DFT results

We ran PBEsol on the band of the symmetric Al-O stretch of OH bonded to Al (mixed with the Al-O stretch of O bonded to Al and Si; bend of OH bonded to Al; one mode per cell) at the reacting site before the step Al-O-H* + Hf(NMe2)4 → Al-O-Hf(NMe2)3* + HNMe2 (earlier: AlMe3 monomer binds at O-H and loses Me as CH4, then H2O replaces the grafted group's Me with OH, releasing CH4 (twice)) on alpha-cristobalite SiO2 (101) surface carrying 4.9 × 10¹⁴ single silanols/cm² (1.6 nm² cell) and found that its mean length of the stretching bonds is 1.737 Å.